BaGeNa2Te4 (I-42d) (temperature: 300) was studied in Boltzmann equation in PET-MAD, on a structure that the potential relaxed and DFT didn't, where its share of the lattice thermal conductivity that is tunnelling between modes at 300 K by the Boltzmann equation in a learned potential equals 22 %, its share of the heat-carrying phonons' scattering that is by four-phonon collisions at 300 K by the Boltzmann equation in a learned potential equals 10 % and its free path beyond which half of the heat is carried at 300 K by the Boltzmann equation in a learned potential equals 11.3 nm.

Within Boltzmann equation in PET-MAD, on a structure that the potential relaxed and DFT didn't, Cd2Pt3O8 (C2/m) (temperature: 300) is found to have a share of the lattice thermal conductivity that is tunnelling between modes at 300 K by the Boltzmann equation in a learned potential of 2 %, a share of the heat-carrying phonons' scattering that is by four-phonon collisions at 300 K by the Boltzmann equation in a learned potential of 7 % and a free path beyond which half of the heat is carried at 300 K by the Boltzmann equation in a learned potential of 71.4 nm.

ZnGa2TiN4 (I-4) (temperature: 300) was studied in Boltzmann equation in PET-MAD, on a structure that the potential relaxed and DFT didn't, where its share of the lattice thermal conductivity that is tunnelling between modes at 300 K by the Boltzmann equation in a learned potential equals 0.0 %, its share of the heat-carrying phonons' scattering that is by four-phonon collisions at 300 K by the Boltzmann equation in a learned potential equals 4 % and its free path beyond which half of the heat is carried at 300 K by the Boltzmann equation in a learned potential equals 258.8 nm.

Within Boltzmann equation in PET-MAD, on a structure that the potential relaxed and DFT didn't, Ca$_{2}$Pt$_{3}$O$_{8}$ (R$\bar{3}$m) (temperature: 300) is found to have a share of the lattice thermal conductivity that is tunnelling between modes at 300 K by the Boltzmann equation in a learned potential of 1 %, a share of the heat-carrying phonons' scattering that is by four-phonon collisions at 300 K by the Boltzmann equation in a learned potential of 3 % and a free path beyond which half of the heat is carried at 300 K by the Boltzmann equation in a learned potential of 101.9 nm.

Ca$_{2}$AgReO$_{6}$ (P2$_{1}$/c) (temperature: 300) was studied in Boltzmann equation in PET-OMAD, on a structure that the potential relaxed and DFT didn't, where its share of the lattice thermal conductivity that is tunnelling between modes at 300 K by the Boltzmann equation in a learned potential equals 46 %, its share of the heat-carrying phonons' scattering that is by four-phonon collisions at 300 K by the Boltzmann equation in a learned potential equals 14 % and its free path beyond which half of the heat is carried at 300 K by the Boltzmann equation in a learned potential equals 1.7 nm.

Within Boltzmann equation in PET-MAD, on a structure that the potential relaxed and DFT didn't, potassium nickel(IV) periodate (KNiIO$_{6}$) (P312) (temperature: 300) is found to have a share of the lattice thermal conductivity that is tunnelling between modes at 300 K by the Boltzmann equation in a learned potential of 2 %, a share of the heat-carrying phonons' scattering that is by four-phonon collisions at 300 K by the Boltzmann equation in a learned potential of 7 % and a free path beyond which half of the heat is carried at 300 K by the Boltzmann equation in a learned potential of 26.0 nm.

CsAgO (I4/mmm) (temperature: 300) was studied in Boltzmann equation in PET-MAD, on a structure that the potential relaxed and DFT didn't, where its share of the lattice thermal conductivity that is tunnelling between modes at 300 K by the Boltzmann equation in a learned potential equals 12 %, its share of the heat-carrying phonons' scattering that is by four-phonon collisions at 300 K by the Boltzmann equation in a learned potential equals 13 % and its free path beyond which half of the heat is carried at 300 K by the Boltzmann equation in a learned potential equals 11.0 nm.

Rb3BiS4 (R3c) (temperature: 300) was studied in Boltzmann equation in PET-MAD, on a structure that the potential relaxed and DFT didn't, where its share of the lattice thermal conductivity that is tunnelling between modes at 300 K by the Boltzmann equation in a learned potential equals 41 %, its share of the heat-carrying phonons' scattering that is by four-phonon collisions at 300 K by the Boltzmann equation in a learned potential equals 15 % and its free path beyond which half of the heat is carried at 300 K by the Boltzmann equation in a learned potential equals 2.2 nm.

dilithium peroxide (LiO) (C2/m) (temperature: 300) was studied in Boltzmann equation in PET-MAD, on a structure that the potential relaxed and DFT didn't, where its share of the lattice thermal conductivity that is tunnelling between modes at 300 K by the Boltzmann equation in a learned potential equals 3 %, its share of the heat-carrying phonons' scattering that is by four-phonon collisions at 300 K by the Boltzmann equation in a learned potential equals 18 % and its free path beyond which half of the heat is carried at 300 K by the Boltzmann equation in a learned potential equals 10.1 nm.

dirhodium trisulfide (Rh$_{2}$S$_{3}$) (P2$_{1}$/m) (temperature: 300) was studied in Boltzmann equation in PET-MAD, on a structure that the potential relaxed and DFT didn't, where its share of the lattice thermal conductivity that is tunnelling between modes at 300 K by the Boltzmann equation in a learned potential equals 2 %, its share of the heat-carrying phonons' scattering that is by four-phonon collisions at 300 K by the Boltzmann equation in a learned potential equals 5 % and its free path beyond which half of the heat is carried at 300 K by the Boltzmann equation in a learned potential equals 21.2 nm.

Within Boltzmann equation in PET-OMAD, on a structure that the potential relaxed and DFT didn't, BeAuScS$_{3}$ (P$\bar{3}$m1) (temperature: 300) is found to have a share of the lattice thermal conductivity that is tunnelling between modes at 300 K by the Boltzmann equation in a learned potential of 4 %, a share of the heat-carrying phonons' scattering that is by four-phonon collisions at 300 K by the Boltzmann equation in a learned potential of 8 % and a free path beyond which half of the heat is carried at 300 K by the Boltzmann equation in a learned potential of 14.3 nm.

Cs$_{2}$PdAs$_{2}$ (Cmcm) (temperature: 300) was studied in Boltzmann equation in PET-OMAD, on a structure that the potential relaxed and DFT didn't, where its share of the lattice thermal conductivity that is tunnelling between modes at 300 K by the Boltzmann equation in a learned potential equals 19 %, its share of the heat-carrying phonons' scattering that is by four-phonon collisions at 300 K by the Boltzmann equation in a learned potential equals 27 % and its free path beyond which half of the heat is carried at 300 K by the Boltzmann equation in a learned potential equals 7.7 nm.